* orthorhombic RuSiTi (Pnma), (010) face, 7.9 Å film: DFT-HSE06 density of electronic states g(E) within roughly 0.2 eV on either side of the Fermi level 0.525 states/eV per atom
* monoclinic Pb4Se3Sn2Te3 (C2/m): DFT-HSE06 ρ_calc 7.500 g/cm³, average nearest-neighbor distance 3.108 angstrom, a-axis lattice constant 23.13 angstrom, unit-cell parameter b 4.452 angstrom, c-axis lattice parameter 7.680 angstrom, lattice angle β of the conventional cell 109.3 °
* tetragonal Co2Ge (dicobalt germanide) (P4/nmm), (001) face, 11.7 Å film: DFT-PBEsol net magnetization 0.66 μB per atom
* trigonal Ba3HfO9Sn2 (P-3m1), Bi substitutional on Sn, 16.7% Bi: TASK calculated largest energy gap near the Fermi level 2.537 eV, calculated energy gap between occupied and unoccupied states 0.077 eV